gaseous CFCl2, name: dichlorofluoromethyl radical; CCSD(T)//ωB97X-D3(BJ) (remark: not checked against measurements); IE_v: 9.19 eV; vertical electron affinity (VEA): 0.66 eV; anion VDE: 3.34 eV
bare monoclinic ZrO2(-111), surface O atom (bonded to 2 Zr, and to Si of the adsorbate; 0.1 Å above the adsorbate-free surface's top heavy atom) beside reacted SiMe3Cl (split into C3H9Si (on O) and Cl (on Zr)), coverage 0.75 per nm²; HSE06 ΔSCF on r2SCAN+rVV10 geometries (remark: its lab check passed, but had no case like this; other products may be lower); O 1s core-level binding energy (CLBE, from the surface's pre-adsorption vacuum level, aligned to one measured peak): 535.95 eV; ΔEB(O 1s) relative to the substrate line: 0.77 eV